Simulation summary

According to r²SCAN, an O atom (bonded to 2 Ga and 1 Zn at 1.87 to 1.93 Å) in a-InGaZnO4 at a low density of 5.53 g/cm³ (sample 2, generated by quenching, no defect introduced) (remark: such values missed their lab check; a learned potential made the glass) has a ¹⁷O quadrupolar coupling constant C_Q of 4.60 MHz and an asymmetry η_Q of the quadrupole coupling tensor of 0.35.